Computed values

- SnGeRhVTe6, two-dimensional structure, isotropic in-plane strain of +1.2%: PBEsol+U maximum local spin moment 2.138 μ_B
- VTiSi4 in F222: PBE mean density of states in a window of roughly ±0.2 eV centred on EF 0.336 states/eV per atom